Task: estimate the RPBE result for Mn at the Σ7 (321)[1̄11] symmetric tilt grain boundary in bcc Mo (areal solute density 1/0.93 nm⁻²) (remark: the same calculation in r2SCAN missed its lab check).
Answer: segregation energy from a substitutional site in bulk Mo (negative if bound) (most stable site) -0.63 eV